compound & symmetry & case & observed & method & result \\
\hline
Ca4Ni2RuC5 & C2 & spin-orbit: if heavy & - & r2SCAN meta-GGA & r2SCAN resistivity of a square wire of width 8 nm at 300 K, including any spin-orbit correction 38.0 μΩ cm \\
rhombohedral Ag$_{2}$SnCl$_{6}$ & R$\bar{3}$ & - & - & HSE06 hybrid DFT & calculated minimum vertical gap between the valence and conduction bands 3.53 eV; volumetric mass density 3.42 g/cc; energy above the convex hull of competing phases -11 meV per atom \\
Pt2NiGe & Fmmm & - & - & linear response in r2SCAN & total EPC strength 0.11 \\
tetragonal Sc$_{3}$MgRu$_{2}$ & P4/mmm & - & - & DFT (PBEsol) & net magnetic moment μ 0.0 μB per atom \\
orthorhombic Na$_{3}$AlAs$_{2}$ & Ibam & (010) facet & - & r2SCAN+rVV10 & VBM depth below vacuum 2.9 eV \\
cubic Ba$_{12}$Ga$_{3}$O$_{4}$ & Im$\bar{3}$ & - & - & r2SCAN+rVV10, from the optical spectrum & Drude plasma frequency 1.70 eV \\
monoclinic RhSnS & P2$_{1}$/c & temperature: 600, bands: hse06 & - & Boltzmann transport with scattering in proportion to the density of states (r2SCAN's bands fitted to HSE06's, with spin-orbit coupling) & undoped Seebeck coefficient at 600 K (scattering rate proportional to the DOS) 466 uV/K \\
triclinic Gd$_{2}$Mo$_{4}$O$_{15}$ & P$\bar{1}$ & - & - & r2SCAN+U & bulk modulus 63 GPa \\
monoclinic bismuth tetratitanate & C2/m & - & Bi2Ti4O11 (monoclinic, C2/c): optical gap 3.24 eV (powder, UV-Vis diffuse reflectance) & HSE06 hybrid DFT & calculated minimum vertical gap between the valence and conduction bands 3.99 eV; calculated band gap in the presence of spin-orbit coupling 3.37 eV \\
triclinic Ca$_{3}$Ru$_{2}$O$_{9}$ & P$\bar{1}$ & - & - & HSE06, on the structure from r2SCAN, of the electrons alone, at long wavelengths & n (HSE06) 2.110; HSE06 birefringence 0.194 \\
orthorhombic Ho$_{3}$Ni$_{2}$Sn$_{3}$ & Cmcm & - & - & r2SCAN meta-GGA & shear modulus 53 GPa; tensile modulus 133 GPa \\
monoclinic Ca$_{4}$GeN$_{4}$ & P2$_{1}$/c & - & - & r2SCAN meta-GGA & mean atomic volume 15 Å³/atom \\